Computed values

Q: What does LAK on r2SCAN geometries give for an In atom (bonded to 5 O; 2.63 Å from the defect) at an O vacancy (charge +2; the missing O was bonded to 1 In, 1 Ga and 2 Zn; nearest metals Zn at 1.9 Å, Ga at 2.4 Å, Zn at 2.5 Å, In at 2.6 Å and Ga at 3.4 Å) in InGaZnO4 in the amorphous phase (remark: such values missed their lab check, which had only other elements; a learned potential made the glass; includes a lasting rearrangement of the glass)?
A: The ¹¹⁵In C_Q is -377 MHz.